SrCa3Po4 (Pm-3m), +1% biaxial strain in the (110) plane by PET-MAD-S 1.6 (machine-learned potential) => strain energy per atom 1.572 meV atom⁻¹, ⟨σ∥⟩ (tension positive) 0.706 GPa
Au7Ag2In2 (C2/m), -0.5% uniaxial strain along [001] by MACE-MPA-0 (machine-learned potential) => strain energy per atom 0.068 meV atom⁻¹, uniaxial stress (+ tensile, − compressive) -0.218 GPa
zeta phase Zn13Fe, +2.4% (001) biaxial strain by DFT-r2SCAN (remark: doubtful) => strain energy per atom 8.717 meV atom⁻¹
Ti6C3S2 (C2/m), +2% (100) biaxial strain by MACE-MPA-0 (machine-learned potential) => strain energy per atom 7.952 meV atom⁻¹, ⟨σ∥⟩ (tension positive) 4.723 GPa
In4Ag4Se5S3 (P1), -1% (001) biaxial strain by DFT-r2SCAN => strain energy per atom 1.123 meV atom⁻¹, ⟨σ∥⟩ (tension positive) -0.643 GPa
Au3Ag4 (Immm), +2.25% uniaxial strain along [100] by EAM (force field) => strain energy per atom 2.536 meV atom⁻¹, uniaxial stress (+ tensile, − compressive) 2.014 GPa
MnPd5As (manganese palladium arsenide) (P4/mmm), -1% (001) biaxial strain by PET-OMat-S (machine-learned potential) (remark: not the ground state) => strain energy per atom 1.716 meV atom⁻¹, ⟨σ∥⟩ (tension positive) -1.860 GPa
intermetallic Sc4FeAl3 (P4/mmm), +0.8% (001) biaxial strain by OFR2 (remark: doubtful) => strain energy per atom 0.786 meV atom⁻¹
Co2Fe4SiGe (P-4m2), shear strain of +2.25% between the [001] and [100] directions by PET-OMat-S (machine-learned potential) => strain energy per atom 2.350 meV atom⁻¹, shear stress 2.944 GPa
Sc6S2OSe6 (Imm2), -3.6% (001) biaxial strain by PET-MAD-S 1.6 (machine-learned potential) => strain energy per atom 5.608 meV atom⁻¹, ⟨σ∥⟩ (tension positive) -0.827 GPa
Bi2O3 (bismuth oxide) (P-421c), +1% strain applied along the [110] axis by DFT-r2SCAN => strain energy per atom 0.234 meV atom⁻¹, uniaxial stress (+ tensile, − compressive) 0.710 GPa
Ge (P43212), -1.5% (100) biaxial strain by Tersoff (force field) => strain energy per atom 1.781 meV atom⁻¹, ⟨σ∥⟩ (tension positive) -0.871 GPa
intermetallic Nb10Pb7 (P-31m), -1.6% (0001) biaxial strain by PET-MAD-S 1.6 (machine-learned potential) => strain energy per atom 7.168 meV atom⁻¹, ⟨σ∥⟩ (tension positive) -3.367 GPa
intermetallic Pt7Pd (Fm-3m), +2.25% biaxial strain in (001), no Poisson relaxation by GFN1-xTB (tight binding) => strain energy per atom 20.93 meV atom⁻¹, ⟨σ∥⟩ (tension positive) 7.542 GPa
CaGa4O7 (calcium gallium oxide) (C2/c), shear strain of +3% between the [100] and [010] directions by GFN1-xTB (tight binding) => strain energy per atom 0.883 meV atom⁻¹, shear stress 0.713 GPa
ZnAl2Se4 (R-3m), +1% biaxial strain in the (0001) plane by MACE-MPA-0+D3(BJ) (machine-learned potential) => strain energy per atom 1.680 meV atom⁻¹, ⟨σ∥⟩ (tension positive) 1.146 GPa